DFT results

La5CoSn (P4/mmm), -2.4% biaxial strain in the (001) plane / DFT-LDA / density of states within about 0.2 eV of the Fermi level: 1.163 states/eV per atom / mean in-plane stress, positive in tension: -1.992 GPa
MoCo3SiGe3 (No. 1), at a pressure of 7.5 GPa / BEEF-vdW / density of states within about 0.2 eV of the Fermi level: 0.834 states/eV per atom
BaSrCaRuO6 (F-43m) / DFT-LDA (remark: not the ground state; doubtful) / volume: 13.5 Å³/atom
Ti4Co3IrSb4 (No. 215) / TASK / onset of strong absorption (10 per μm): 2.027 eV / reflectance at 589 nm: 53.15 % / refractive index at 589 nm: 6.266 / extinction coefficient at 589 nm: 0.834 / refractive index at 193 nm: 1.924 / extinction coefficient at 193 nm: 2.185
TaNb5W4Al2 (No. 107) / r²SCAN / density of states within about 0.4 eV of the Fermi level: 0.557 states/eV per atom
In5GaP3Sb3 (No. 25) / SCAN0 / calculated smallest direct gap: 1.026 eV / median energy of the optical transitions: 4.824 eV
Zr2PtS6 (No. 164) / rev-vdW-DF2 / calculated smallest direct gap: 1.129 eV
Pd2Au5AgHg (No. 2), ordered, space group P-1, 0% unlike pairs / r2SCAN-L (remark: doubtful: it includes the strain energy of another functional's geometry) / energy relative to the Cm order: -0.496 meV/atom
InGa4N2As3 (No. 160), under uniaxial strain of -1.2% in the [11-20] direction / PET-MAD-S 1.6 (machine-learned potential) / volume: 18.8 Å³/atom
FeIr6Cu (P4/mmm), -3.6% uniaxial strain along [110] / PBEsol+DMFT / largest lasting moment of a d shell in the paramagnet: 1.151 μB / largest instantaneous moment of a d shell: 2.128 μB / mass enhancement of the quasiparticles: 1.308
PdV7Ge4 (P-3m1) / GGA-PBEsol / density of states within about 0.4 eV of the Fermi level: 0.986 states/eV per atom
Ag2SnSbTe4 (P2/m) / r2SCAN+rVV10 (remark: doubtful: it includes the strain energy of another functional's geometry) / formation energy: -0.16 eV/atom